DFT results

When Cs2TlTcCl6 (Fm-3m) is calculated with r2SCAN+rVV10, the m*<sub>DOS</sub> (electrons) is 10 mₑ, the effective conduction band density of states (300 K) is 8.4e+20 cm^-3, the energy separation to the next conduction band of the same spin is 0.00 eV, the effective mass of holes is 15 mₑ, the hole DOS effective mass is 12 mₑ and the effective density of states at the valence band edge at 300 K is 1e+21 cm^-3. We ran r2SCAN on BaZn<sub>2</sub>GaP (barium zinc gallium phosphide) (I4mm) and found that its avg. Bader vol. (Ba) is 25.0 Å3, its avg. Bader vol. (Zn) is 17.1 Å3, its avg. Bader vol. (Ga) is 19.4 Å3 and its avg. Bader vol. (P) is 25.8 Å3. When Rb2Pa2Te5 (Cmce) is calculated with r2SCAN+rVV10, the electron effective mass along b is 0.79 mₑ, the electron effective mass along c is 1.5 mₑ and the electron m* (∥ a) is 39 mₑ. We ran r2SCAN+rVV10 shifted to the HSE06 gap on ThIBr3 (#12) and found that its long-wavelength refractive index is 1.99, its high-frequency dielectric constant ε<sub>∞</sub> is 3.97, its refractive index n (λ = 589 nm) is 2.06, its optical birefringence (λ → ∞) is 0.068, its double refraction for 589 nm light is 0.081 and its Abbe number (ν<sub>d</sub>) is 20. We ran r2SCAN on Nb2Ir2In (P4/mbm) and found that its real part of the relative permittivity at 633 nm is 7.4 and its optical dielectric constant (imaginary part, 633 nm) is 31. We ran r2SCAN+U on NiAlIrO<sub>6</sub> (nickel aluminum iridium oxide) (P-31c) and found that its n(Ni 3d) per atom summed over filled states is 8.1, its nickel 3d band centre (filled states only, Fermi level at zero) is -3.00 eV, its n(Al 3p) per atom summed over filled states is 0.6, its aluminum 3p band centre (filled states only, Fermi level at zero) is -4.99 eV, its n(Ir 5d) per atom summed over filled states is 6.0 and its iridium 5d band centre (filled states only, Fermi level at zero) is -5.43 eV. We ran r2SCAN with spin–orbit coupling on LaInIrO<sub>6</sub> (lanthanum indium iridium oxide) (P-31c) and found that its magnetocrystalline anisotropy energy per unit volume is 3.57 MJ/m³ and its magnetocrystalline energy is 2.9 meV per magnetic atom. We ran r2SCAN+rVV10 on Pb<sub>2</sub>Sn<sub>3</sub>Se<sub>6</sub> (lead tin selenide) (C2/m) and found that its n(Se 4p) per atom summed over filled states is 4.5 and its selenium 4p band centre (filled states only, Fermi level at zero) is -2.92 eV.